First-principles data

CdO<sub>16</sub>W<sub>4</sub>Zn<sub>3</sub> (space group P2), -1% (100) biaxial strain / r2SCAN / maximum distance from O to its first-shell neighbors 2.193 angstrom / strain component in the direction normal to (100) 0.887 %
NbPt<sub>3</sub> (space group Pm-3m) / r2SCAN (remark: without LO-TO splitting) / highest phonon wavenumber at q = 0 (without LO–TO splitting) 167 cm⁻¹
CaClHS (space group P6<sub>3</sub>mc), in the unit cell of SrHSCl / r2SCAN+rVV10 / computed E<sub>gap</sub> 4.48 eV
Zn2ZrTiN4 (space group P2/m) / PET-MAD-S 1.6 (machine-learned potential) / Debye temperature derived from elastic moduli 561.0 K
S<sub>5</sub>Te<sub>3</sub>Ti<sub>4</sub> (space group P3m1) / BEEF-vdW / volume per atom 24.1 Å³/atom
InGa3P3As (space group R3m), -1.5% biaxial strain in the (0001) plane / PBEsol / computed E<sub>gap</sub> 0.33 eV
BaTiO3 (space group Amm2), +2.25% shear strain between [001] and [010] / PBEsol / lowest zone-centre optic mode frequency (negative when imaginary) -73.18 cm⁻¹ / average electronic part of the relative permittivity 6.068 / directionally averaged long-wavelength refractive index 2.463; vs measured: unstrained BaTiO3 (P4mm): electronic permittivity = 5.8 (from n squared); unstrained BaTiO3 (orthorhombic, Amm2): refractive index = 2.395 (at 589 nm, least principal value)
AlGa3Se6 (space group P1) / HSE06 / volume per atom 25.6 Å³/atom
O<sub>12</sub>Pb<sub>2</sub>Y<sub>5</sub> (space group C2/m) / MACE-MPA-0 (machine-learned potential) / bulk modulus B<sub>0</sub> 132 GPa
LaMg<sub>2</sub>Zn<sub>2</sub> (space group Fmmm) / PBEsol / cell parameter a 6.097 angstrom / b 6.107 angstrom / cell length c 11.99 angstrom / ρ<sub>calc</sub> 4.735 g/cm³ / mean nearest-neighbour distance 2.762 angstrom / mean bond length at the Zn site for 5-fold coordination 2.722 angstrom
Cd<sub>2</sub>Cl<sub>4</sub>I<sub>2</sub>Mn (space group C2/m) / DSH / magnetic moment per atom 0.56 μ_B/atom
Ca<sub>2</sub>MgTe<sub>3</sub> (space group P-3m1) / PET-MAD-S 1.6 (machine-learned potential) / formation energy -1.62 eV/atom
AsCaCuN (space group P4/nmm) / HSE06 / formation energy -0.48 eV/atom
HfRu<sub>3</sub>Ta<sub>2</sub> (space group P4/mmm), in the unit cell of HfZr<sub>2</sub>Ru<sub>3</sub> / MS1 / DOS within ~0.2 eV of E<sub>F</sub> 1.299 states/eV per atom
S<sub>3</sub>TeZn<sub>4</sub> (space group R3m), uniaxial strain ε = -1.5% along [0001] / PET-OMAD-S (machine-learned potential) (remark: without LO-TO splitting) / highest phonon wavenumber at q = 0 (without LO–TO splitting) 341 cm⁻¹
Ir<sub>3</sub>MgNb<sub>2</sub> (space group P4/mmm) / PET-OMAD-S (machine-learned potential) / bulk modulus B<sub>0</sub> 201 GPa
Al<sub>2</sub>AsB<sub>2</sub>P<sub>3</sub> (space group Pm) / PET-OMat-S (machine-learned potential) / aggregate compressional wave velocity V<sub>P</sub> 7.870 km s⁻¹ / polycrystalline shear wave velocity 4.574 km s⁻¹ / Debye temperature derived from elastic moduli 592.9 K
HfSc<sub>2</sub>Te<sub>4</sub> (space group Cmmm), +2% (001) biaxial strain / r2SCAN / DOS within ~0.2 eV of E<sub>F</sub> 0.628 states/eV per atom / E<sub>strained</sub> − E<sub>unstrained</sub> 7.303 meV atom⁻¹ / mean in-plane stress σ<sub>∥</sub> (positive = tensile) 1.988 GPa
Al<sub>2</sub>Cu<sub>3</sub>Ni (space group P-3m1) / PBEsol / bulk modulus B<sub>0</sub> 142 GPa
NW<sub>2</sub> (space group P6<sub>3</sub>/mmc), +1.6% (0001) biaxial strain / WC / lowest zone-centre optic mode frequency (negative when imaginary) 35.06 cm⁻¹
TlScF6 (space group R-3), at 10 GPa / HISS / volume per atom 12.5 Å³/atom
SrMgZn2Ge2 (space group P-3m1), -2.4% biaxial strain in the (0001) plane / HSE06 / volume per atom 20.5 Å³/atom
pyrochlore Lu<sub>2</sub>O<sub>7</sub>Ti<sub>2</sub>, at a pressure of 1.5 GPa / HSE06 / computed E<sub>gap</sub> 4.32 eV
HfRuCoGa (space group F-43m) / PBEsol / DOS within ~0.2 eV of E<sub>F</sub> 0.127 states/eV per atom / Hill-averaged shear modulus G<sub>H</sub> 98.96 GPa / E<sub>Hill</sub> 256.3 GPa / C<sub>11</sub> 334.2 GPa / C<sub>12</sub> 145.2 GPa / C<sub>44</sub> 102.0 GPa